crystal; system; method; Wiberg index of the scissile Si–Sb bond to the leaving group; charge of the central Si in Knizia's intrinsic atomic orbital scheme [e]; partial charge on the leaving antimony from intrinsic atomic orbital analysis [e]; new-bond Si–F Wiberg index
the first intermediate in the aqueous cleavage of the Si-Sb bond of Si(OH)3-SbH2 (a cluster model of antimony-doped silicon) by F⁻; "3 further explicit waters, etchant at 1 mol/L, associative path; at this point: adduct"; ωB97M-V/SMD//B3LYP-D4; 0.49; 1.77; -0.30; 0.51